Calculated properties

Compound, Space group, System, Theory, Remark, Substitution energy [eV]
Ag7Al, Fm-3m, "Sn substituting for Al, 1 in 4", r²SCAN, -, 0.23
Ti2TaSi6, C222, "hafnium on the tantalum site (HfTa), 1 in 4", HSE, -, 0.55
La2FeZnO6, R-3, "Ti substituting for La, 1 in 8", GGA-PBEsol, -, 2.68
TaSiTe, P4/nmm, "iodine on the tellurium site (ITe), 1 in 8", MACE-MPA-0 (machine-learned potential), doubtful: it includes the strain energy of another functional's geometry, 0.37
LiBaAs, P-6m2, "strontium on the barium site (SrBa), 1 in 8", DFT-LDA, doubtful: it includes the strain energy of another functional's geometry, 0.04
V3Mo4, R-3, "chromium on the molybdenum site (Cr_Mo) (next to 2 Mo and 6 V), 1 in 16", HSE, -, 1.37
barium metaniobate (BaNb2O6), Pbam, "iridium on the niobium site (IrNb), 1 in 8", HSE, -, 8.54
VRh, P4/mmm, "ruthenium on the vanadium site (Ru_V), 1 in 16", r2SCAN+rVV10, "doubtful: the cells may be in different spin or electronic states, so their differences needn't come from the stated change", 0.12
Mo2Rh3Co3, P-6m2, "gold on the cobalt site (AuCo), 1 in 9", SevenNet-l3i5 (machine-learned potential), -, 0.27
Mg4Pt2Ag, R-3m, "Ni substituting for Ag, 1 in 4", TM, doubtful: it includes the strain energy of another functional's geometry, 0.44
TiSnS2Se2, P-3m1, "niobium on the titanium site (NbTi), 1 in 4", SCAN, doubtful: it includes the strain energy of another functional's geometry, 1.15
Zr5Te4, I4/m, "nitrogen on the tellurium site (NTe), 1 in 12", MS1, doubtful: it includes the strain energy of another functional's geometry, 0.72
Hg4S2SeTe, I-42m, "Bi substituting for Te, 1 in 4", BEEF-vdW, -, 1.12
SrHfZr2N4, R3m, "lead on the zirconium site (PbZr) (site 2 of 2), 1 in 8", r2SCAN+SOC, doubtful: it includes the strain energy of another functional's geometry, 6.97
ScZnGaO4, Imma, "cadmium on the gallium site (CdGa), 1 in 4", OFR2, doubtful: it includes the strain energy of another functional's geometry, 3.66
V5B2Ge, Fmmm, "Ga substituting for Ge, 1 in 4", GGA-PBEsol, doubtful: it relaxed to a cell whose proportions differ from the given one's by over 8%, 1.04
Tl5F3Br2, C2/m, "chlorine on the fluorine site (ClF) (4-fold site), 1 in 9", DFT-LDA, doubtful: it includes the strain energy of another functional's geometry, 1.34
Cu3Sn, P63/mmc, "Hf substituting for Cu, 1 in 18", r2SCAN+SOC, doubtful, 0.35
Pd5Au6, C2/m, "Cu substituting for Pd (next to 6 Au and 6 Pd), 1 in 15", GGA-PBEsol, -, -0.12
WAlO4, C2/m, "palladium on the aluminum site (PdAl), 1 in 8", GGA-PBEsol, -, 7.10
In7As6Sb, P1, "sulfur on the arsenic site (SAs) (site 5 of 6), 1 in 12", GGA-PBEsol, doubtful, -0.20
AgNCO, P21/m, "Mg substituting for Ag, 1 in 8", HSE06+D3(BJ), doubtful: it includes the strain energy of another functional's geometry, -1.73
MgZnGaAl2, I4mm, "indium on the magnesium site (InMg), 1 in 5", r²SCAN, -, 0.54
CdZn6S7, R3m, "iodine on the sulfur site (IS) (site 4 of 7), 1 in 21", DFT-LDA, doubtful: it includes the strain energy of another functional's geometry, 2.46